{"formula": "Na3VF6", "sg": "P21/c", "xc": "r²SCAN+U", "saturation magnetisation μ_0M_s [T]": 0.19}
{"formula": "Y4Mg3", "sg": "I4/mmm", "xc": "r2SCAN meta-GGA", "saturation magnetisation μ_0M_s [T]": 0.15, "Fermi-level spin polarization [%]": -41}
{"formula": "RbCd3(CO3)4", "sg": "R32", "xc": "r2SCAN meta-GGA", "saturation magnetisation μ_0M_s [T]": 0.045, "Fermi-level spin polarization [%]": -100}
{"formula": "Tl3VF6", "sg": "R-3m", "xc": "r²SCAN+U", "saturation magnetisation μ_0M_s [T]": 0.12}
{"formula": "C12H22CoN4O6", "sg": "P-1", "xc": "r²SCAN+rVV10", "saturation magnetisation μ_0M_s [T]": 0.093}
{"formula": "Li4VCl6F", "sg": "R3m", "xc": "r²SCAN+U", "saturation magnetisation μ_0M_s [T]": 0.090}
{"formula": "BaYMg2", "sg": "P4/mmm", "xc": "r2SCAN meta-GGA", "saturation magnetisation μ_0M_s [T]": 0.024, "Fermi-level spin polarization [%]": -12}
{"formula": "MgMn3CrO8", "sg": "C2/m", "xc": "r²SCAN+U", "saturation magnetisation μ_0M_s [T]": 0.59}
{"formula": "NaLi2(CO3)2", "sg": "P-1", "xc": "r2SCAN meta-GGA", "saturation magnetisation μ_0M_s [T]": 0.096, "Fermi-level spin polarization [%]": -100}
{"formula": "Zr3Fe8In", "sg": "R3m", "xc": "r2SCAN meta-GGA", "saturation magnetisation μ_0M_s [T]": 1.02, "Fermi-level spin polarization [%]": -12}
{"formula": "CoMn2O6", "sg": "Cmce", "xc": "r²SCAN+U+rVV10", "saturation magnetisation μ_0M_s [T]": 0.87}
{"formula": "Rb2NpSi3O9", "sg": "P6_3/m", "xc": "r2SCAN meta-GGA", "saturation magnetisation μ_0M_s [T]": 0.15}